Calculated properties

According to r²SCAN+rVV10, a top La atom (originally bonded to 8 Cl) carrying 1 NMe3 on LaCl<sub>3</sub>(10-10) surface (periodic surface cell, 1.96 nm² in area) has a Bader charge on La of 2.15 e, a summed ligand Bader charge of 0.06 e, an outward displacement of the La atom of 0.32 angstrom, a bond length from the La atom to its nearest bonded surface atom of 2.91 angstrom and a number of surface atoms still bonded to the La atom of 8.
According to r²SCAN+rVV10, Al-site La in ordered AlSb<sub>0.75</sub>As<sub>0.25</sub> in P-43m (atomically ordered alloy) has a Bader charge of the La atom in charge state +1 of 1.57 e and a Bader charge of the La atom in charge state 0 of 1.55 e.